DFT results

single antimony adatom supported on monolayer PtS2 in the 1T phase
functional: DFT-PBEsol
remark: the same calculation in r2SCAN+rVV10 missed its lab check on barriers; functionals disagree on its spin
Ea for hopping along the fast-diffusion direction: 0.089 eV

Si–N bond-breaking reaction of Si(NH2)2(OH)-NHSiH3 (a cluster representing silicon nitride) with HF and acetic acid in water, 3 further explicit waters, etchant at 1 mol/L, its parts already together, associative path
functional: ωB97M-V/C-PCM//B3LYP-D4
remark: this method missed its lab check; the change with temperature is unreliable; probably overstates the barrier, as another protonated group would leave first; ωB97M-V's Si-N barriers are far below those from measured etch rates
log10 of the pseudo-first-order Eyring rate constant per bond in s⁻¹ at 80 °C and 1 mol/L preassociated etchant: 7.4